First-principles data

- a-Al2O3 (7.2 OH/nm²), bis(ethylcyclopentadienyl)ruthenium adsorbed on a full inhibitor layer of bis(dimethylamino)dimethylsilane (bound by SiMe2(NMe2)2 + H* → SiC4H12N* + C2H7N; 1.8 per nm²), 1.11 nm² surface unit cell: transition-state theory on optB88-vdW//r²SCAN+rVV10 (remark: not checked against measurements; one patch of a glass that a learned potential made; the slab has a lower form; with estimated vibrations) activation energy for molecular desorption from the Arrhenius equation at 250 °C 0.84 eV, common logarithm of k_des in s⁻¹ for the molecularly adsorbed species leaving intact at 150 °C 8.2, common logarithm of k_des in s⁻¹ for the molecularly adsorbed species leaving intact at 250 °C 10.2, common logarithm of k_des in s⁻¹ for the molecularly adsorbed species leaving intact at 350 °C 11.4
- Cu2O(100) with 5.6 bridging OH per nm² (a model of copper's native oxide), MoCl5 adsorbed on a full inhibitor layer of aniline (bound by aniline + OH* → C6H6N* + H2O; 4.2 per nm²), less one molecule per cell,, 1.43 nm² cell: transition-state theory on optB88-vdW//r²SCAN+rVV10 (remark: not checked against measurements; the adsorbed precursor is ionized, so this holds only at about one per cell; with estimated vibrations) activation energy for molecular desorption from the Arrhenius equation at 400 °C 1.64 eV, common logarithm of k_des in s⁻¹ for the molecularly adsorbed species leaving intact at 250 °C 0.4, common logarithm of k_des in s⁻¹ for the molecularly adsorbed species leaving intact at 400 °C 4.0, common logarithm of k_des in s⁻¹ for the molecularly adsorbed species leaving intact at 550 °C 6.2
- clean TiN (100) facet, tricarbonyl(trimethylenemethane)ruthenium adsorbed on a full inhibitor layer of HCOOH (bound by HCOOH → CHO2* + ½ H2; 5.6 per nm²), less one molecule per cell,, 1.78 nm² surface unit cell: transition-state theory on r²SCAN+rVV10 (remark: not checked against measurements; with estimated vibrations) activation energy for molecular desorption from the Arrhenius equation at 250 °C 1.05 eV, log₁₀ of the Arrhenius prefactor for desorption of the intact molecule, in s⁻¹, at 250 °C 19.3, common logarithm of k_des in s⁻¹ for the molecularly adsorbed species leaving intact at 150 °C 6.9, common logarithm of k_des in s⁻¹ for the molecularly adsorbed species leaving intact at 250 °C 9.3, common logarithm of k_des in s⁻¹ for the molecularly adsorbed species leaving intact at 350 °C 10.9
- clean (110) facet of W, HfCl4 adsorbed on a full inhibitor layer of pyridine (bound by pyridine → C5H4N* + ½ H2; 4.7 per nm²), less one molecule per cell,, 1.48 nm² surface unit cell: transition-state theory on optB88-vdW//r²SCAN+rVV10 (remark: not checked against measurements; the inhibitors move aside, over an unknown barrier; with estimated vibrations) activation energy for molecular desorption from the Arrhenius equation at 250 °C 2.12 eV, common logarithm of k_des in s⁻¹ for the molecularly adsorbed species leaving intact at 150 °C -6.9, common logarithm of k_des in s⁻¹ for the molecularly adsorbed species leaving intact at 250 °C -2.1, common logarithm of k_des in s⁻¹ for the molecularly adsorbed species leaving intact at 350 °C 1.2